First-principles data

## C4H11AuBIN2 in P-1
r2SCAN+rVV10 shifted to the HSE06 gap results
refractive index in the long-wavelength limit: 1.89
electronic dielectric constant: 3.57
refractive index at 589 nm: 2.04
long-wavelength birefringence: 0.142
birefringence value (Δn) at λ = 589 nm: 0.398
lowest photon energy with direct absorption coefficient α_dir ≥ 1 μm⁻¹: 2.61 eV

## Cu2ZnGa in Pmmn
r2SCAN meta-GGA results
R at λ = 450 nm: 63 %
R at λ = 550 nm: 57 %
R at λ = 633 nm: 45 %
R at λ = 650 nm: 43 %

## Sc4PdZn3 in P4/mmm
r2SCAN meta-GGA results
volume per atom: 18.3 Å³/atom

## HfPt5Si in P4/mmm
r2SCAN meta-GGA results
unscreened intraband plasma energy: 3.13 eV
unscreened plasma energy (minimum over polarisation directions): 3.04 eV
lowest bulk plasmon energy: 22.27 eV
solar-weighted absorptance of an optically thick sample: 45 %
T_vis of a 10 nm film: 13 %
hyperbolic window width: 0.00 eV

## NiCr2Se4 in C2/m
r2SCAN meta-GGA results
mean Ni Bader volume: 11.3 Å^3
mean Cr Bader volume: 10.5 Å^3
mean Se Bader volume: 24.8 Å^3

## Mg5Ag4In in P4/mmm
r2SCAN meta-GGA results
N_4d(EF) of Ag in states/(eV·Ag atom): 0.025
N_5s(EF) of In in states/(eV·In atom): 0.13
N_5p(EF) of In in states/(eV·In atom): 0.38

## CuPtO2 in Pmmm
r2SCAN meta-GGA results
magnetic moment: 0.00 μB/atom

## Fe2RuIr9 in P4/mmm
r2SCAN meta-GGA results
ΔEf: -0.08 eV per atom

## LaPt5 in P6/mmm
r2SCAN meta-GGA results
distance between nearest platinum atoms: 2.70 Å
NN La–Pt separation: 3.13 Å

## Sr5Ni2 in C2/c
r2SCAN meta-GGA results
ΔEf: 0.09 eV per atom

## lead(II) oxide in I4/m
HSE06 hybrid DFT results
calculated bandgap energy: 2.08 eV
lab value: PbO (tetragonal, P4/nmm): band gap = 1.9 eV (indirect)

## Sr2Cr(CO3)F5 in P21/c
r2SCAN+U results
NN C–O separation: 1.28 Å
NN Cr–F separation: 1.89 Å
NN Sr–F separation: 2.43 Å

## UTe4Br5 in P-1
r2SCAN+rVV10 results
electron effective mass along a: 8.8 m₀

## K2YbNb6Cl18 in R-3
r2SCAN meta-GGA results
ytterbium site moment: 0.29 Bohr magnetons

## Sr3Ge5 in Cmcm
r2SCAN meta-GGA results
CIELAB lightness L*: 72
a*: -1
color parameter b*: -5
chroma in the CIE L*a*b* colour space: 5

## CeNiZn in P-62m
r2SCAN meta-GGA results
CIELAB lightness L*: 79
a*: 3
color parameter b*: -1
chroma in the CIE L*a*b* colour space: 3

## Sr2YAlS5 in Cmc21
r2SCAN meta-GGA results
electron DOS effective mass: 0.61 m₀
effective density of states in the conduction band at 300 K: 1.2e+19 per cm³
energy of the next conduction band above the lowest one: 0.45 eV
effective mass of holes: 1.1 m₀
mh* (DOS): 1.4 m₀
NV (300 K): 4.2e+19 per cm³

## Ti5PtZn2 in I4/mmm
r2SCAN meta-GGA results
N(EF) with SOC: 0.85 per eV per atom
binding energy per atom relative to free atoms (SOC included): 4.30 eV per atom

## HfNbGa2 in Amm2
r2SCAN meta-GGA results
mean Hf Bader volume: 15.2 Å^3
mean Nb Bader volume: 17.4 Å^3
mean Ga Bader volume: 18.4 Å^3

## La2MgO2Se2 in P-4m2
r2SCAN meta-GGA results
average partial charge on lanthanum by Bader partitioning: 2.05 e
average partial charge on magnesium by Bader partitioning: 1.64 e
average partial charge on oxygen by Bader partitioning: -1.34 e
average partial charge on selenium by Bader partitioning: -1.53 e

## NaTlThCl6 in P-31c
r2SCAN shifted to the HSE06 gap + SOC results
refractive index in the long-wavelength limit: 1.73
electronic dielectric constant: 2.98
refractive index at 589 nm: 1.76
long-wavelength birefringence: 0.008
birefringence value (Δn) at λ = 589 nm: 0.008
Abbe coefficient: 34

## Mg3Au2In3 in P-62m
r2SCAN meta-GGA results
volume per atom: 20.6 Å³/atom

## Ca3Cu8Sn4 in P63mc
r2SCAN meta-GGA results
N_3d(EF) of Ca in states/(eV·Ca atom): 0.37
N_3d(EF) of Cu in states/(eV·Cu atom): 0.11
N_5s(EF) of Sn in states/(eV·Sn atom): 0.032
N_5p(EF) of Sn in states/(eV·Sn atom): 0.57

## Y5Ni2In in I4/mcm
r2SCAN meta-GGA results
In 5p orbital occupancy per atom: 2.7
occupied In 5p band center relative to the Fermi level: -1.59 eV

## Bi4TaO8Cl in P4/mmm
HSE06 hybrid DFT results
calculated bandgap energy: 2.52 eV

## C7H2NBr2Cl in P21/m
r2SCAN+rVV10 shifted to the HSE06 gap results
lowest photon energy with direct absorption coefficient α_dir ≥ 1 μm⁻¹: 4.12 eV
calculated onset–gap separation (E_onset − E_gap): 0.10 eV
lowest photon energy with direct absorption coefficient α_dir ≥ 10 μm⁻¹: 4.23 eV
direct contribution to the absorption coefficient at 589 nm: 0.00 per μm
ideal solar cell efficiency η (thickness L = 0.5 μm, direct absorption): 0.0 %

## Ta3TeBr4Cl3 in P3m1
r2SCAN+rVV10 results
Ta 5d orbital occupancy per atom: 3.7
mean energy of the filled tantalum 5d states measured from the valence band edge: -2.63 eV
Te 5s orbital occupancy per atom: 1.8
mean energy of the filled tellurium 5s states measured from the valence band edge: -10.84 eV
Te 5p orbital occupancy per atom: 4.1
mean energy of the filled tellurium 5p states measured from the valence band edge: -2.40 eV

## UOs3B2 in P6/mmm
r2SCAN meta-GGA results
ρλ figure of merit along the worst transport axis: 21.7 ×10⁻¹⁶ Ω m²

## CaCu(CO3)2 in P-1
r2SCAN meta-GGA results
distance to the convex hull: 2 meV atom⁻¹
atomization energy per atom: 5.62 eV per atom
crystal density: 3.43 g/cm³

## La4N2Se2S in C2/m
HSE06 hybrid DFT results
calculated minimum direct band gap: 1.64 eV
bandgap calculated with spin–orbit coupling (SOC): 1.62 eV

## Ag9Al2Sn in P4/mmm
r2SCAN meta-GGA results
real part ε1 of the complex permittivity for 633 nm light: -19
imaginary relative permittivity (2nk) at 633 nm: 8.1

## NaYCdF6 in P3
r2SCAN meta-GGA results
splitting of the top two valence bands: 0.00 eV